DFT results

GaAl3P4 in P-43m, cubic, point defect Sc_Al, ordered phase of the alloy; DD-RSH-CAM; only stable charge: 0.00 e
clean (111) surface of silicon in its 2×2 adatom reconstruction, reaction SbCl3(g) → SbCl2* + Cl* (dissociative adsorption; SbCl2 goes to the Si rest atom and Cl to the Si adatom) at an adatom and the nearest rest atom (bare Si and bare Si), 1.54 nm² surface cell; r²SCAN+rVV10 (remark: this method missed its lab check on barriers); activation barrier (from the adsorbed state): 0.04 eV; transition-state energy (relative to the separated reactants): -0.80 eV; overall barrier (largest rise from any state to a later one): 0.04 eV
gas-phase reaction SiH2I2 + CH3SH → SiH2ISCH3 + HI; transition-state theory with Eckart tunneling on ωB97M-V//ωB97X-D3(BJ) (remark: this method missed its lab check on rates; part of the path wasn't followed, so the barrier may be higher); log10 of the reaction probability per collision (100 °C, high-pressure limit): -15.3; log10 of the reaction probability per collision (200 °C, high-pressure limit): -13.2; log10 of the reaction probability per collision (300 °C, high-pressure limit): -11.8; log10 of the reaction probability per collision (400 °C, high-pressure limit): -10.7
amorphous In-Ga-Zn-O (In:Ga:Zn = 1:4:1), O atom (neighbours Ga at 1.84 Å (which has 5 O), Ga at 2.09 Å (6 O), In at 2.20 Å (5 O), Ga at 2.25 Å (4 O); 2.43 Å from the defect) at an O vacancy (charge 0; the missing O was bonded to 3 Ga; nearest metals Ga at 1.5 Å, Ga at 1.7 Å, Ga at 2.3 Å, Ga at 3.1 Å and Zn at 3.1 Å), broadening width 1 eV, energies corrected to reproduce the experimental peak in ZnO; r²SCAN with a full core hole (remark: not checked against measurements; a learned potential made the glass); peak cross-section of the O K-edge absorption (1st of 4 peaks): 0.93 Mb; peak cross-section of the O K-edge absorption (2nd of 4 peaks): 0.88 Mb; peak cross-section of the O K-edge absorption (3rd of 4 peaks): 0.99 Mb; peak cross-section of the O K-edge absorption (4th of 4 peaks): 0.40 Mb
Ti2AlN in P63/mmc, hexagonal, MAX phase, uniaxial tension along [2-1-10], all other stress components relaxed; r2SCAN; volume change (at 15% tensile strain): 8.7 %; volume change (at 17.5% tensile strain): 9.9 %
Mn segregated to the (21-31) twin boundary of hcp Ru, 1 solute atom per 0.93 nm²; RPBE (remark: only its sign in r2SCAN was checked against measurements); Rice-Wang change in the work of separation per solute atom (negative if embrittling) (solute at its most stable site on either fracture surface): -0.51 eV
CuAl2 in I4/mcm, C16 structure, in shear on (110) along [001], other stresses relaxed; RPBE (remark: past the first instability in r2SCAN); true shear stress (at 35% shear strain): 7.28 GPa; true shear stress (at 36.8% shear strain): 7.11 GPa; true shear stress (at 38.5% shear strain): 6.12 GPa
Si on Hf's site near the interface of HfO2/SiO2 on Si(001), 0.1 Å into the amorphous SiO2 from interface 3, the second interface of SiO2 with HfO2, at a site bonded to 7 O, Fermi level at the VBM of Si, against Si and hcp Hf; HSE06 (remark: one site in one model; includes a wider rearrangement of the stack; a hybrid's energy for a metal is a doubtful reference; not checked against measurements); formation energy (charge 0): 3.13 eV
α-Al2O3 in R-3c, C on Al's site next to Y on Al's site, charge +2, spin 1/2, about C1 symmetry; PBEsol on HSE06 geometries; net spin on all the Al atoms: -0.01 electrons; net spin on all the C atoms: 0.00 electrons; net spin on all the O atoms: 1.00 electrons; net spin on all the Y atoms: 0.01 electrons
HfO2 in Pca21, F on O's site next to Mg on Hf's site, charge 0, spin 1/2, on the O site with 3 Hf at a mean 2.10 Å, about C1 symmetry, nucleus: O with 1 Mg at 2.10 Å and 2 Hf at 2.24 to 2.27 Å, with the most spin; r²SCAN on HSE06 geometries (remark: this charge is never the stable one; the electron may be partly the host's own; in a test radical the isotropic part was over 25% off the all-electron value); isotropic ¹⁷O hyperfine coupling a: -92.5 MHz; axial ¹⁷O hyperfine coupling b (A∥ = a + 2b): -115 MHz
molybdenum monocarbide in P-6m2, hexagonal, vacancy-assisted Rh migration, on the C sublattice, in a pair with one C vacancy; optB86b-vdW on r²SCAN geometries (remark: not checked against measurements; an upper bound; activation energies built on it missed their lab check); migration barrier (within the (001) plane): 2.86 eV; upper bound on the migration barrier (in all three dimensions): 4.49 eV; top of the highest hop in which the guest moves (above the lowest guest-vacancy pair): 1.14 eV
silicon carbide in F-43m, cubic, compressed along the [110] axis, cell otherwise free to relax; r2SCAN (remark: past the first instability in r2SCAN); true compressive stress (at 14% compressive strain): 100.4 GPa; true compressive stress (at 16% compressive strain): 118.0 GPa; true compressive stress (at 18% compressive strain): 135.2 GPa; true compressive stress (at 20% compressive strain): 142.2 GPa; true compressive stress (at 20.8% compressive strain): 142.0 GPa; true compressive stress (at 22% compressive strain): 141.6 GPa